First-principles data

| Formula | Space group | Functional | Remark | ΔE_mix vs. Fm-3m NaH and Fm-3m RbH [meV per atom] |
|---|---|---|---|---|
| ordered Rb0.75Na0.25H | Pm-3m | PET-MAD-S 1.6+D3(BJ) (machine-learned potential) | doubtful: the cell and its end members may not have kept one structure | 69.07 |